Simulation summary

## quartz (silica) [P3₂21], As–P defect pair (As_{Si}–P_{Si}), charge -1, spin 1/2, about C1 symmetry, nucleus: O with 1 Si at 1.57 Å and 1 As at 1.93 Å, 1.93 Å from the atom with the most spin
HSE results
remark: this charge is never the stable one
net p spin on the atom (in its PAW sphere): 0.039 electrons